Task: estimate the r2SCAN+rVV10 result for AsH3 adsorbed on amorphous Si3N4 with 4.3 NH2 and 4.3 NH per nm² (coverage 0.86 per nm², intact) (remark: one small patch, and a learned potential made the glass; the surface is metastable, as it has a lower form).
Answer: shortest nonbonded distance from adsorbate As to surface N 3.07 Å and largest change in As-H bond length on adsorption 0.019 Å